DFT results

Calculations on 2H-Au with SevenNet-l3i5 (machine-learned potential) yield a C44 of 12.63 GPa, a VRH Poisson's ratio of 0.444, a polycrystalline longitudinal elastic wave velocity vl of 2.954 km s⁻¹, a S-wave velocity of the polycrystalline material of 0.942 km s⁻¹ and a Debye temperature from elastic constants of 121.4 K. In experiments on Au (Fm-3m), the longitudinal speed of sound is 3.281 km/s (298 K) and the transverse speed of sound is 1.2 km/s (approximate). In experiments on Au (fcc, Fm-3m), the Poisson's ratio is 0.44 and the Debye temperature is 170 K.
With optB88-vdW, we obtain for Ni2CuAuSn8 (P4/mmm) (1 + 1 superlattice) a DOS near EF (about ±0.4 eV) of 0.437 states/eV per atom.
With DFT-r2SCAN, we obtain for Sn₄SSeTe₂ (R3̄m) a volumetric mass density of 6.037 g cm⁻³, a mean NN distance of 3.029 angstrom, an a of 4.350 angstrom, a c of 42.34 angstrom and a mean Sn–neighbor distance (6 nearest neighbors) of 3.072 angstrom.
Calculations on TaNbAu8Ag2 (P4/mmm) (2 + 2 superlattice) with DFT-r2SCAN yield a volumetric mass density of 16.36 g cm⁻³.